DFT results

Formula  Symmetry  Case  Method  Remark  Result
Hf3FeCo8  R3m  Co_{Hf}^0 defect (next to 12 Co, 1 Fe and 3 Hf), 36-atom cell  PBEsol  -  mean outward shift of the defect site's first shell of neighbours -0.059 Å; largest shift of a host atom 0.248 Å
Al3BN2P2  P3m1  O_{i}^0 defect, 32-atom cell  r²SCAN+rVV10  -  density of states within about 0.4 eV of the Fermi level 0.072 states/eV per atom
cadmium metatantalate  C2/m  -  PBEsol  -  shear modulus (Hill average) 49.57 GPa; Young's modulus (Hill average) 130.2 GPa; Poisson's ratio (Hill average) 0.313; longitudinal speed of sound in a polycrystal 4.802 km/s; transverse speed of sound in a polycrystal 2.506 km/s; elastic Debye temperature 352.1 K
Y3Au5  P-62m  -  PET-OMat-S (machine-learned potential)  -  formation energy -0.9 eV per atom
Mn2FeTaO6  R3  neutral Mn vacancy (site 2 of 2), 40-atom cell  r²SCAN  -  calculated widest gap near the Fermi level 0.714 eV; calculated gap between filled and empty levels 0.714 eV
cadmium selenide  R3m  Vac_{Se}^0 defect (site 1 of 3), 24-atom cell, Se-rich  BLYP+D3(BJ)  doubtful: it includes the strain energy of another functional's geometry  formation energy 2.7 eV
Y6FeIn2  P-62m  -  LDA (VWN)  -  density of states within about 0.4 eV of the Fermi level 1.376 states/eV per atom; largest spin moment on one atom 0.976 μB
thallium(I) phosphate  P63  -  MACE-MPA-0 (machine-learned potential)  -  formation energy -1.7 eV per atom
SnGe7Si4  Pm  -  PBEsol  -  formation energy 0.0 eV per atom
barium thioaluminate  P4/nbm  (100) surface plane, 11.5 Å film  HISS+SOC  -  ionization potential 7.3 eV
VWGeSi3  P4mm  (110) surface plane, 4.5 Å film  r²SCAN  -  mean distance to the nearest neighbour 2.480 Å; distance between the film's outermost nuclei 3.070 Å; shortest distance between two atoms 2.434 Å
SrPd4In6  I-42m  -  r²SCAN+D3(BJ)-ATM  -  volume 22 Å³ per atom
Cs2Y2S3Te  P3m1  -  HSE12  -  calculated widest gap near the Fermi level 1.951 eV; calculated gap between filled and empty levels 1.951 eV
TaPt3Ni  C2/c  -  PBEsol  -  elastic Debye temperature 322.6 K
Nb3WC4  R-3m  (11-20) surface, 6.3 Å film  r²SCAN  -  work function 4.0 eV
K2CaBr4  C2/m  -  PET-OMat-S (machine-learned potential)  -  volume 36 Å³ per atom